First-principles data

Compound  Method  Remark  Result
ScAuSn (110) (F-43m)/La₂Hf₂O₇ (110) (Fd-3m) junction  r2SCAN+rVV10  -  work per unit area to separate the interface into two free surfaces 0.94 J/m2; minimum distance across the interface d_min 1.96 Å; interfacial dipole 1.35 eV
crystalline AgTi gate electrode on a-Al₂O₃, with 4.5 O/nm² at the interface  r2SCAN  a learned potential made the glass; this method failed its lab check  EWF 4.063 eV
GaAs/In0.1875Al0.3125Ga0.5As0.875P0.125 on GaAs(001)  HSE06 with spin–orbit coupling  -  CBM of In₀.₁₈₇₅Al₀.₃₁₂₅Ga₀.₅As₀.₈₇₅P₀.₁₂₅ relative to GaAs 0.194 eV; VBM of GaAs relative to In₀.₁₈₇₅Al₀.₃₁₂₅Ga₀.₅As₀.₈₇₅P₀.₁₂₅ 0.158 eV; computed energy gap of GaAs 1.304 eV; computed energy gap of In₀.₁₈₇₅Al₀.₃₁₂₅Ga₀.₅As₀.₈₇₅P₀.₁₂₅ 1.656 eV
TiAl (101) (P4/mmm) contact on ScAl₃C₃ (0001) (P6₃/mmc)  r2SCAN+rVV10 with HSE06 band edges  this method failed a lab check: a barrier's change between two metals on one substrate  electron barrier height 0.94 eV; hole barrier height -0.21 eV
BeO (11−20) (wurtzite structure)–Mo (110) interface  r2SCAN+rVV10  this method failed a lab check: a work of adhesion's change between two substrates  reversible work per unit area to separate the interface into two free surfaces 1.17 J/m2; work of adhesion (lesser of the work of separation and twice the metal surface energy) 1.17 J/m2; contact angle 131 deg
TiIr₃ (100) (Pm-3m)/ScNiBi (100) (F-43m) junction  r2SCAN+rVV10  -  minimum distance across the interface d_min 2.44 Å; interfacial dipole 1.34 eV
VRh₃ deposited on AlN (10-10)  r2SCAN with HSE06 band edges  this method failed its lab check  electron barrier height 2.99 eV; hole barrier height 2.62 eV
W (100) (Pm-3n) contact on NdB₃O₆ (10-1) (C2/c)  r2SCAN+rVV10 with HSE06 band edges  this method failed a lab check: a barrier's change between two metals on one substrate; 4f levels left out  electron barrier height 3.05 eV; hole barrier height 4.40 eV
WTe₂/MoS₂ vdW heterojunction  HSE06 with r2SCAN's spin-orbit shift  -  computed energy gap of MoS₂ 2.074 eV; computed energy gap of WTe₂ 1.139 eV
YPt₃ (110) (Pm-3m)/SrIn₂P₂ (10-10) (P6₃/mmc) junction  r2SCAN+rVV10  this method failed a lab check: work of separation  work per unit area to separate the interface into two free surfaces 2.62 J/m2
RhTe2 on Ge(001)  r2SCAN with HSE06 band edges  this method failed its lab check  electron barrier height 0.67 eV; hole barrier height -0.02 eV
Fm-3m Cu(111) on Pnma GeS(100)  r2SCAN+rVV10 with HSE06 band edges  this method failed a lab check: a barrier's change between two metals on one substrate  electron barrier height 0.80 eV; hole barrier height 0.88 eV